Calculated properties

Within r²SCAN, ZrFeSi (P-62m) is found to have a formation energy of -0.7 eV per atom.